Calculated properties

Li interstitial in a-WSi₂, atom relaxed after insertion at the largest voids, unweighted mean over sites by PBEsol on r2SCAN geometries (remark: the same calculation in r2SCAN missed its lab check; a learned potential made the glass; single hops understate the barrier to diffusion) → lowest single-hop migration barrier 1.18 eV, E_sol at the saddle point of the easiest hop, referenced to bulk Li 0.70 eV
cubic gallium arsenide in F4̄3m, #216, Sn_Ga at the perfect screw dislocation, Burgers vector 1/2⟨110⟩, line along ⟨110⟩, core structure: glide set, reconstructed with a double period, one defect per 16.0 Å of line by r²SCAN → distance between tin and its closest atom in the bulk, charge +1 2.60 Å, q_Löwdin(Sn), bulk, defect charge +1 0.50 e
N substituting for Si near the interface between Si₂N₂O and Si(001), 3.9 Å on the silicon side of interface no. 1 by TASK (remark: one site in one model; one charge is only metastable; the same calculation in HSE06 missed its lab check) → +1/0 CTL with respect to the VBM of Si -0.61 eV
isolated Sn adatom on the bare RuO₂(110) surface, adsorbed without reacting with the surface by RPBE (remark: the same calculation in r2SCAN+rVV10 missed its lab check; the slab's magnetism may be an artefact) → atomic binding energy to the surface, referenced to the atom in vacuum (positive if bound) 3.29 eV
a 5-atom Al cluster on bare InP(110), lowest form found, unreacted with the surface by r2SCAN+rVV10 (remark: this method missed its lab check; may include a change of the surface itself; the intact adatom is only metastable; rests on an intact structure that is metastable against reacting with the surface; the flat form isn't level) → energy per atom to break the cluster up completely into isolated adatoms on the surface 0.51 eV, energy to remove one atom from the cluster as an isolated adatom 0.65 eV
Ge dangling-bond defect of the Ge_2O≡Ge type near the interface of HfO₂ on Ge(001), 0.4 Å into the Ge from interface 2, the lower (001) face of Ge against HfO2, total charge 0, reaction: Ge• + H2O → Ge-OH + H by HSE06 (remark: one path at one site in one model; the start was held apart, and is no minimum; the released atom ends up bonded, not free; may include a change elsewhere in the stack; the path dips below its start; not checked against measurements) → energy of the reaction-path starting point relative to the neutral dangling bond and H₂O at infinite separation 0.12 eV
Nb in Im-3m, interstitial O next to a vacancy of Nb by LAK + defect scattering theory → residual resistivity per atomic percent in the dilute limit 8.31 μΩ cm per at.%
β-Si₃N₄(101̄0) with surface densities of 4.5 nm⁻² NH₂ and 4.5 nm⁻² NH, following replacement of 4.5 nm⁻² NH₂ with Cl, 1.32 nm² supercell by r2SCAN+rVV10 (remark: from a provisional projection) → arithmetic mean of the Cl-Si ICOHP over added Cl atoms bonded to 1 Si -7.53 eV, average covalent bond order ICOBI between Cl and Si for newly added Cl bonded to 1 Si 0.85
cubic Zn₄SeS₃ in P4̄3m, #215, Wᵢ, atomically ordered alloy by DD-RSH-CAM → nearest-neighbour distance dNN of W (neighbour: S), charge +3 2.56 Å, nearest-neighbour distance dNN of W (neighbour: S), charge +2 2.59 Å, nearest-neighbour distance dNN of W (neighbour: S), charge +1 2.60 Å, nearest-neighbour distance dNN of W (neighbour: S), charge -1 2.42 Å
Hf₀.₅Zr₀.₅O₂:Lu (Pca2₁, 6.25% cation-site substitution, 1.56% of O sites vacant for charge balance), epitaxial constraint: polar phase (111), biaxial strain +2%, orientation of lowest energy for this phase, 1 SQS, Hf₁₅Zr₁₅Lu₂O₆₃ by HSE06 on r2SCAN+rVV10 geometries (remark: not checked against measurements) → energy relative to the polar orthorhombic Pca2_1 film 0.0 meV per formula unit
Ge-Ge bond rupture of Ge(OH)-Ge under attack by HF₂⁻ in aqueous solution, at a corner of a ten-atom cage of germanium with H caps, as on a (111) face (cluster model), 3 additional explicit water molecules, 1 M etchant, associative mechanism by ωB97M-V/C-PCM//B3LYP-D4 (remark: this method missed its lab check; no saddle was found, so a constrained structure stands in for it) → ΔG(separated reactants → TS2) at 25 °C (H transfer with Ge–Ge bond breaking) 107.1 kJ mol⁻¹
first transition state in the aqueous cleavage of the Si-H bond of Si(OH)3-H by acid hydrolysis with H3O⁺, 3 further explicit waters, etchant at 1 mol/L, associative path; at this point: Si-O forms and H transfer by ωB97M-V/SMD//B3LYP-D4 → bond order (Wiberg) of the Si–H linkage to the departing fragment 0.85, q_IAO(central Si) 1.68 e, IAO-derived partial atomic charge on the H being displaced -0.20 e, Si-O Wiberg bond order (forming bond) 0.10
reaction Ru(CO)4* → Ru(CO)3* + CO* on Ru/Si-terminated CsCl-type RuSi(110) precovered with 6.2 CH3 per nm², supercell area of 0.97 nm² by r2SCAN+rVV10//rev-vdW-DF2 (remark: the same calculation in rev-vdW-DF2 missed its lab check on clean surfaces' barriers; the surface itself rearranges; an adsorbed state may be short-lived; the layer rearranges into a higher form than its reference, and a lower one may exist; no saddle, as the path falls straight to the products; the top lies below the separated reactants or products) → energy barrier of the proposed pathway from the adsorbed reactant -0.23 eV
hydroxylated monoclinic HfO2(-111), with 2.3 terminal OH and 2.3 bridging OH per nm², intact adsorbed H2Se, coverage 0.76 per nm² by r2SCAN on r2SCAN+rVV10 geometries (remark: at best metastable, as a reacted form is lower) → adsorbate-induced vacuum level shift relative to the adsorbate-free surface -0.19 eV
reaction Ru(CH2CHCHCH2)(PhEt)* + O* → Ru(CH2CHCHCH2)* + cyclo[C(CH2CH3)CH(O)CHCHCHCH]* on Ru(10-15) precovered with 5.9 O per nm², 1.69 nm² cell, PhEt: ethylbenzene by rev-vdW-DF2 (remark: this method missed its lab check on clean surfaces' barriers; the layer rearranges into a higher form than its reference, and a lower one may exist; the search may have missed a lower arrangement of the layer; only an estimate, as no saddle converged) → activation barrier with respect to the separately adsorbed reactants 1.45 eV
thermal (plasma-free) ALD of W on W(110), WO₂Cl₂ + NH₃ chemistry, doses: 10 Pa for 2 s then 100 Pa for 10 s, with 5 s purges by a mean-field microkinetic model on RPBE//rev-vdW-DF2 (worse than guessing on published processes) (remark: this model missed its lab check; saturation is unsure, as dense layers rebuild the surface; no growth of W; that may be false, as this functional puts deposition too far uphill) → net W growth per cycle at 100 °C 0.00 atoms/nm², net W growth per cycle at 200 °C 0.00 atoms/nm², net W growth per cycle at 300 °C 0.00 atoms/nm², net W growth per cycle at 400 °C 0.00 atoms/nm²